substitutional N on the O site in amorphous In-Ga-O (In:Ga = 1:2), O site with nearest neighbors before doping at 1.90, 1.90, 1.97 Å (Ga) and 2.54 Å (In), EC − EF = 0, energies referred to ½N2 and ½O2 | DD-PBE0 (remark: a learned potential made the glass; not checked against measurements, and a related check on crystals missed; one site in one model) | energy required to form the defect in charge state +1: 6.32 eV | energy required to form the defect in charge state -1: 2.49 eV
CH3CO adsorbate on Mo(110) | r²SCAN+rVV10//rev-vdW-DF2 (remark: the same calculation in rev-vdW-DF2 missed its lab check) | formation energy relative to CH4(g), H2O(g) and H2(g): 0.68 eV
interstitial hydrogen close to the interface of a HfO2/SiO2 bilayer on (001)-oriented Si0.75Ge0.25 biaxially strained to the Si lattice constant, 1.6 Å into the amorphous SiO2 from interface 4, the lower (001) face of Si0.75Ge0.25 against SiO2, bonded to 1 O at charge +1, bonded to 1 Si at charge -1, Fermi level at the VBM of Si0.75Ge0.25, against H2 molecules | hybrid DFT (HSE06) (remark: one site in one model; not checked against measurements) | formation energy of the +1 charge state: 0.91 eV
substitutional F on the O site in amorphous In-Zn-O (In:Zn = 1:5), former O site (4 × Zn, originally 1.93, 1.99, 2.04, 2.07 Å), EF at CB edge, vs. 1/2 F2 and 1/2 O2 | DFT (r2SCAN) (remark: a learned potential made the glass; not checked against measurements; one site in one model; in a larger cell the conduction band may take its electrons) | energy required to form the defect in charge state -1: 1.01 eV
CH3CH2CH2C adsorbate on Co(0001) | optB88-vdW//rev-vdW-DF2 (remark: the same calculation in rev-vdW-DF2 missed its lab check) | formation energy w.r.t. CH4(g) + H2(g): 2.42 eV
SiCl3 adsorbed on Si-terminated tetragonal MoSi2(112) precovered with 3.2 CH per nm², in-plane cell area 1.24 nm² | r²SCAN+rVV10//rev-vdW-DF2 (remark: the same calculation in rev-vdW-DF2 missed its lab check on clean surfaces) | formation energy relative to HCl(g), SiH4(g) and H2(g): -3.89 eV
NH2N adsorbed on the Hf/N termination of HfN(100) | rev-vdW-DF2 (remark: this method missed its lab check) | formation energy w.r.t. NH3(g) + H2(g): 1.06 eV
O_i defect in amorphous In-Ga oxide, cation ratio In:Ga = 1:5, at a site where it rests at charge 0 as a peroxide ion, with O bonded to Ga at 1.95 Å, Ga at 1.98 Å, and O bonded to Ga at 1.92 Å, In at 2.58 Å, Fermi level at the conduction band minimum, against ½O2 | HISS (remark: a learned potential made the glass; not checked against measurements, and a related check on crystals missed; one site in one model) | energy required to form the defect in charge state 0: 1.11 eV | energy required to form the defect in charge state -2: -2.90 eV
F_i defect in amorphous Ga-Zn oxide, cation ratio Ga:Zn = 1:5, site occupied as fluoride at defect charge -1, F shared by two Zn cations 1.98 and 2.05 Å away, electron chemical potential at the CBM, ½F2 reference state | HSE06 (relaxed in HSE06) (remark: a learned potential made the glass; not checked against measurements; one site in one model) | energy required to form the defect in charge state -1: -3.62 eV
interstitial F in amorphous In-Zn oxide (In:Zn = 1:2), at a site where it rests at charge -1 as a fluoride ion, with F bonded to Zn at 2.03 Å, In at 2.33 Å, In at 2.36 Å, Fermi level at the conduction band minimum, against ½F2 | hybrid DFT (HSE06) (remark: a learned potential made the glass; not checked against measurements; one site in one model) | energy required to form the defect in charge state -1: -2.80 eV
CH3C(C)CHC(C)CH2 adsorbed on Ru(0001) | r²SCAN+rVV10//rev-vdW-DF2 (remark: the same calculation in rev-vdW-DF2 missed its lab check) | formation energy w.r.t. CH4(g) + H2(g): 5.95 eV
Rh(acac)2 adsorbed on Al/Rh-terminated RhAl(110), acac: acetylacetonate | r²SCAN+rVV10//rev-vdW-DF2 (remark: the same calculation in rev-vdW-DF2 missed its lab check) | formation energy referenced to solid Rh and gas-phase CH4, H2O and H2: 10.04 eV